Simulation summary

C3H5AuClN (P21/m) (at 2 GPa) was studied in HSE06+D3 (remark: doubtful: two programs disagree under rVV10), where its hole effective mass (harmonic mean over directions) equals 2.658 mₑ. Within hybrid DFT (HSE06), Ag$_2$F$_8$IrSr (P2/m) is found to have a highest spin moment of any atom of 0.805 μB. B$_2$In$_2$N$_5$Sc (R3m) (on the lattice of In2GaB2N5) was studied in LAK, where its conduction-band effective mass equals 0.32 mₑ. Within DFT (PBEsol), BaPdS$_2$ (Cmcm) (-2% biaxial strain in the (001) plane) (remark: doubtful) is found to have a hole effective mass (harmonic mean over directions) of 1.062 mₑ. AlHg$_2$LiSe$_4$ (I$\bar{4}$) was studied in DFT (r2SCAN), where its B$_0$ equals 44 GPa. CuIr$_4$Pd$_3$ (Fmm2) was studied in PET-OMat-S (machine-learned potential), where its enthalpy of formation equals 0.09 eV atom⁻¹. Within PET-OMat-S (machine-learned potential), Fe$_3$Se$_2$ (Cmcm) (remark: without LO-TO splitting) is found to have a highest optical phonon frequency at Γ of 236 cm⁻¹. copper thiochromite (I4$_1$/amd) (+1% biaxial strain in the (001) plane) was studied in optB88-vdW, where its N(E) within ~0.4 eV of E$_F$ equals 0.416 states/eV per atom, its spin polarization around the Fermi energy equals 79.62 % and its highest spin moment of any atom equals 2.749 μB. Bi$_2$CoHf$_3$Zr$_3$ (P$\bar{6}$2m) (-0.5% biaxial strain in the (0001) plane) was studied in DFT (PBEsol), where its volume per atom equals 20.9 A^3/atom. Co$_5$FeZn$_2$ (I4/mmm) was studied in BEEF-vdW, where its enthalpy of formation equals 0.00 eV atom⁻¹. C$_4$Cl$_3$CoGeO$_4$ (R3) (at 2 GPa) was studied in SevenNet-l3i5+D3(BJ) (machine-learned potential) (remark: without LO-TO splitting), where its highest optical phonon frequency at Γ equals 2113 cm⁻¹. MgPb4SSe4 (I4/m) was studied in PET-OMAD-S (machine-learned potential), where its enthalpy of formation equals -0.66 eV atom⁻¹. Within SevenNet-0+D3(BJ) (machine-learned potential), C2H6Cl5TaSe (Cmc21) is found to have a volume per atom of 17.3 A^3/atom. Within PET-OMat-S (machine-learned potential), GaInN$_6$Y$_4$ (C2/m) is found to have a minimum optical phonon frequency ω$_{min}$ at the Γ point (imaginary modes negative) of -110.6 cm⁻¹. BiGeSe$_2$Y$_4$ (Imma) (-2% biaxial strain in the (001) plane) was studied in optPBE-vdW, where its N(E) within ~0.4 eV of E$_F$ equals 0.287 states/eV per atom. C10H8Cl2CuI2N2 (P-1) (+1% uniaxial strain along [100]) was studied in DFT (r2SCAN) (remark: doubtful: the result may have an error that comes from the set-up or the analysis), where its conduction-band effective mass equals 4.30 mₑ.